{"formula": "low-density amorphous InGaZnO₄ (4.75 g/cm³)", "case": "O atom (bonded to 1 In, 1 Ga and 1 Zn; 3.46 Å from the defect) at an O vacancy holding two H (charge +2; as one H on metal and a hydroxyl; the missing O was bonded to 1 Ga and 2 Zn; nearest metals Ga at 1.8 Å, Zn at 2.5 Å, Zn at 2.8 Å, In at 3.1 Å and Ga at 3.7 Å)", "xc": "r2SCAN", "remark": "such values missed their lab check; a learned potential made the glass", "¹⁷O quadrupolar coupling constant C_Q [MHz]": 4.56, "ηQ": 0.57}